BAs (space group F-43m), under uniaxial compression along [111], all other stress components relaxed | r2SCAN | ΔV/V0 at a compressive strain of 0.8%: -0.7 % | ΔV/V0 at a compressive strain of 2%: -1.6 % | ΔV/V0 at a compressive strain of 4%: -3.2 % | ΔV/V0 at a compressive strain of 6%: -4.6 % | ΔV/V0 at a compressive strain of 8%: -6.1 % | ΔV/V0 at a compressive strain of 10%: -7.5 %